Computed values

r2SCAN meta-GGA run on Sc2MnTiO6 (space group R3) (remark: doubtful) finished: electron effective mass m* = 2.44 m_0
DFT-LDA run on Br3F (space group Cmc2_1) (remark: doubtful) finished: electron effective mass m* = 0.91 m_0
DFT-LDA run on NaLiHfF6 (space group P312) (remark: doubtful) finished: electron effective mass m* = 4.07 m_0
DFT (PBEsol) run on Na4CdAs2 (space group R-3m), +2.4% biaxial strain in the (0001) plane, other dimensions held finished: electron effective mass m* = 0.14 m_0
r2SCAN meta-GGA run on perovskite RbCaH3 finished: electron effective mass m* = 0.51 m_0
r2SCAN meta-GGA run on Na2SnBrI3 (space group I4mm), at 1.5 GPa finished: electron effective mass m* = 0.13 m_0
r2SCAN meta-GGA run on reidite (ZrSiO4) (space group I41/a) (remark: doubtful) finished: electron effective mass m* = 3.80 m_0
DFT-LDA run on ordered Mg0.5Zn0.5O (space group I-42d), +0.75% biaxial strain in the (001) plane finished: electron effective mass m* = 0.27 m_0
DFT (PBEsol) run on Al4Ti3O12 (space group R-3) (remark: doubtful) finished: electron effective mass m* = 2.00 m_0
DFT (PBEsol) run on SrO3 (space group P-421m) finished: electron effective mass m* = 1.07 m_0
DFT-LDA run on Ag3AsO3 (space group R3c) finished: electron effective mass m* = 1.03 m_0
r2SCAN meta-GGA run on MgSiSbAs (space group I2_12_12_1) finished: electron effective mass m* = 0.19 m_0